180° (110) wall between ferroelectric domains of Pca21 orthorhombic ZrO2, with the tetragonal pattern reversed and the polar layers shifted by half a cell by r2SCAN (remark: not checked against measurements) => domain wall energy 535.8 mJ/m², barrier to translate the whole wall by one step with each O remaining in its original cation tetrahedron 232.7 mJ/m², change in polarization across the wall, with oxygen staying in its cation tetrahedron 103.1 μC cm⁻²